Simulation summary

With HSE06, we obtain for CrZrTiO₆ (chromium zirconium titanium oxide) [P4₂nm] a maximum absolute site-projected moment within Cr spheres of 1.74 μB.
With HSE06, we obtain for K₃LiCr₂Cl₉ (potassium lithium chromium chloride) [P-3m1] a maximum absolute site-projected moment within Cr spheres of 3.12 μB.
Calculations on NdFeO₃ (neodymium iron oxide) [Pnma] with HSE06 (remark: 4f moments left out) yield a maximum absolute site-projected moment within Fe spheres of 3.98 μB. Experiment gives it an ordered moment of 4.57 μB (for Fe, 43 K).
With HSE06, we obtain for O₆PtSbSr₂ [C2/m] a maximum absolute site-projected moment within Pt spheres of 0.46 μB.
Calculations on Cs₃K₃MnCl₈ (cesium potassium manganese chloride) [R-3m] with HSE06 yield a maximum absolute site-projected moment within Mn spheres of 4.55 μB.
Calculations on La₂MnCrO₆ (lanthanum manganese chromium oxide) [P-1] with HSE06 yield a maximum absolute site-projected moment within Mn spheres of 3.28 μB and a maximum absolute site-projected moment within Cr spheres of 2.43 μB.
With HSE06, we obtain for MnHfO₃ (manganese hafnium oxide) [R-3] a maximum absolute site-projected moment within Mn spheres of 4.24 μB.
Calculations on Na₂Cu(C₅O₅)₂·6H₂O [P-1] with HSE06 yield a maximum absolute site-projected moment within Cu spheres of 0.78 μB.
Calculations on CoO₄Te [P2₁/c] with HSE06 yield a maximum absolute site-projected moment within Co spheres of 2.64 μB.
With HSE06, we obtain for Sr₂La₂Mn₄O₁₁ (strontium lanthanum manganese oxide) [I4/mmm] a maximum absolute site-projected moment within Mn spheres of 3.22 μB.
With HSE06, we obtain for CrFe₃O₂₄P₆Sb₂ [R3] a maximum absolute site-projected moment within Fe spheres of 4.14 μB, a maximum absolute site-projected moment within Cr spheres of 2.46 μB and a maximum absolute site-projected moment within O spheres of 0.10 μB.
Calculations on MgVF₅ (magnesium vanadium fluoride) [C2/c] with HSE06 yield a maximum absolute site-projected moment within V spheres of 1.52 μB.
With HSE06, we obtain for CeNiCl6 [P-31m] a maximum absolute site-projected moment within Ni spheres of 1.68 μB.
With HSE06, we obtain for Cl₇PoZr₃ [P1] a maximum absolute site-projected moment within Zr spheres of 0.44 μB.
Calculations on Rb3Ag2CoCl9 [P-3m1] with HSE06 yield a maximum absolute site-projected moment within Co spheres of 2.59 μB.
With HSE06, we obtain for Ce₂CuO₂Se₂ [P4₂/nmc] a maximum absolute site-projected moment within Ce spheres of 0.67 μB and a maximum absolute site-projected moment within Cu spheres of 0.10 μB.